DFT results

Within r2SCAN+rVV10, a surface Si atom (bonded to H and 2 Si, and to O of the adsorbate; 1.5 Å below the adsorbate-free surface's top heavy atom) beside reacted SO2 (inserted into a surface Si-Si bond) on Si(100)-(2×1):H,OH with one of each on every dimer and all OH along the same edge of the row (coverage 0.85 per nm²) (remark: the surface is metastable, as it has a lower form; other products may be lower) is found to have a bond length Si-H of 1.49 Å, a shortest bond length Si-Si of 2.34 Å, a longest bond length Si-Si of 2.35 Å and a bond length Si-O (to the adsorbate) of 1.69 Å.